First-principles data

## Ba2AlNbO6 (P63/mmc), (11-23) surface
r²SCAN results
E_surf: 1.24 J m⁻²

## orthorhombic Ta₂Te₂O₉ (Pbcn), (100) surface plane
r²SCAN results
E_surf: 0.46 J m⁻²

## cubic YRh₂ (Fd3̄m), (210) surface plane
r²SCAN results
E_surf: 1.96 J m⁻²

## rhombohedral Fe₆Ga (R3̄m), (101̄7) surface plane
r²SCAN results
E_surf: 2.25 J m⁻²

## orthorhombic Ga₂Al₇ (Immm), (031) surface plane
r²SCAN results
E_surf: 0.80 J m⁻²

## orthorhombic Li₂Mg₁₁Cd₄Ge₂Te₁₈ (C222), (131) surface plane
r²SCAN results
remark: may be polar
E_surf: 0.37 J m⁻²

## trigonal ordered Bi₂Te₀.₅Se₂.₅ (P3̄m1), (011̄2) surface plane
r2SCAN+rVV10 results
E_surf: 0.42 J m⁻²

## orthorhombic hafnium digermanide (Pmmn), (112) surface plane
r²SCAN results
E_surf: 0.96 J m⁻²